Formula; Space group; Case; Functional; Average nearest-neighbor distance [angstrom]; Shortest Mg–X distance (X in the first shell) [angstrom]; Distance from magnesium to the furthest atom in its first coordination sphere [angstrom]
Ba6Sr2MgCa3; Imm2; +1.5% uniaxial strain along [100], other dimensions held; DFT (r2SCAN); 3.964; 3.796; 4.093